Task: estimate the HISS result for the (010) facet of ScVO4 (space group P2/c, #13) (15.6 Å thick layer).
Answer: ionisation energy 9.36 eV

Task: estimate the DFT-r2SCAN result for Sc2Ni3Ge2 (space group Cm, #8).
Answer: volume 14.8 Å³/atom

Q: What does HSE12 give for Nb4Mn4Ni4Al3Ga (space group P-43m) (remark: doubtful: it includes the strain energy of another functional's geometry)?
A: The enthalpy of mixing ΔH_mix from the F-43m end members NbMnNiAl and NbMnNiGa is -0.248 meV atom⁻¹.

Task: estimate the r²SCAN+SOC result for a neutral Pt vacancy (site 3 of 3) in Pt5NiGe4 (space group Amm2) (30-atom cell, from the pure elements) (remark: doubtful: it includes the strain energy of another functional's geometry).
Answer: formation enthalpy 1.00 eV

Task: estimate the DFT-r2SCAN result for a neutral Cl monovacancy (V_{Cl}) (2-fold site) in KMgCl3 (space group P4/mbm, #127) (40-atom simulation cell).
Answer: mean radial displacement of the defect's first coordination shell (positive outward) -0.122 Å and greatest distance moved by any host atom 0.133 Å

Q: What does r²SCAN+D3(BJ) give for Br substituting for Se (site 1 of 9) in Hf5Se9Te (space group P3m1) (1 in 27)?
A: The a-axis length is 3.765 Å, the lattice constant c is 31.43 Å, the doped-site bond distance d_avg, averaged over the 3 nearest neighbours is 2.829 Å and the change in average atomic volume is -0.082 %.

Task: estimate the BEEF-vdW result for TiV3 (space group P4/nmm).
Answer: N(E) within ~0.2 eV of E_F 1.788 states/eV per atom

Task: estimate the SOGGA11 result for Ti2CuAlPt (space group Amm2).
Answer: theoretical VBM–CBM gap 0.00 eV

Task: estimate the DFT-r2SCAN result for a Hf-on-La substitution (Hf_{La}) (site 1 of 2) in La3Ag3Zn8 (space group C2/m, #12) (site fraction 1/6).
Answer: N(E) within ~0.4 eV of E_F 0.565 states/eV per atom

Q: What does BEEF-vdW give for a neutral Ta self-interstitial (Ta_{i}) in VMo2TaS8 (space group P-6m2, #187) (36-atom simulation cell)?
A: The N(E) within ~0.4 eV of E_F is 0.363 states/eV per atom, the electron spin polarization in an energy window around E_F is -8.75 %, the net spin magnetic moment per cell is 3.771 μB and the maximum site-projected spin moment is 0.839 μB.

Q: What does r²SCAN+D3(BJ) give for Ca substituting for Sc in wolframite-type ScNbO4 (space group P2/c) (1 in 4)?
A: The net spin magnetic moment per cell is 1 μB and the maximum site-projected spin moment is 0.108 μB.

Q: What does DFT-r2SCAN give for the (101) surface of Pb2SSe (space group P4/nmm) (12.3 Å film)?
A: The surface energy is 0.35 J/m^2.

Q: What does GAM give for a neutral O vacancy in BaLaO (space group P4/nmm) (24-atom cell, from the pure elements) (remark: doubtful: it includes the strain energy of another functional's geometry)?
A: The formation enthalpy is 5.68 eV.

Q: What does DFT-HSE06 give for the (110) surface of η-Mn3N2 (space group I4/mmm) (4.0 Å film) (remark: not the ground state)?
A: The workfunction is 3.97 eV.

Task: estimate the OFR2 result for the (100) facet of HfTi4MoN6 (space group C2/m, #12) (13.6 Å thick layer).
Answer: workfunction 3.43 eV

Task: estimate the WC result for a neutral Sn vacancy in SnGeSi4N8 (space group I-4) (56-atom cell, from the pure elements) (remark: doubtful: it includes the strain energy of another functional's geometry).
Answer: formation enthalpy 7.13 eV

Task: estimate the DFT (LDA) result for the (101) facet of Ru4RhAl5 (space group P4/mmm, #123) (8.7 Å thick layer).
Answer: workfunction 4.28 eV

Task: estimate the SCAN+rVV10 result for a Se-on-Br substitution (Se_{Br}) in RbBrCl2 (space group P6_3/mmc, #194) (site fraction 1/8) (remark: doubtful: it includes the strain energy of another functional's geometry).
Answer: substitutional energy 1.40 eV

Q: What does DFT-r2SCAN give for Pd2TlSe3 (space group P-3m1, #164) (remark: doubtful: two programs disagree under PBEsol)?
A: The lattice constant c is 5.972 Å.

Q: What does BEEF-vdW give for Hf3Si2 (space group P4/mbm, #127)?
A: The N(E) within ~0.2 eV of E_F is 0.701 states/eV per atom.

Q: What does DFT-r2SCAN give for a Bi-on-Se substitution (Bi_{Se}) (site 1 of 4) in a sheet of ordered Hf0.5Zr0.5SSe (site fraction 1/12)?
A: The workfunction is 5.48 eV.

Task: estimate the DFT-r2SCAN result for a Ta-on-Y substitution (Ta_{Y}) (13-fold site) in Y6Co2Zn (space group Immm, #71) (site fraction 1/24).
Answer: a-axis length 9.310 Å, unit-cell edge length b 9.503 Å, lattice constant c 9.743 Å, avg. dopant–NN distance 2.345 Å and change in average atomic volume -1.642 %

Q: What does HSE12s+SOC give for the (100) facet of Ca2Pd2Ag (space group Immm, #71) (6.7 Å thick layer)?
A: The N(E) within ~0.2 eV of E_F is 0.412 states/eV per atom.

Task: estimate the HISS result for the (100) facet of SrPd2P4 (space group I4/mmm, #139) (13.8 Å thick layer) (remark: doubtful).
Answer: theoretical VBM–CBM gap 0.54 eV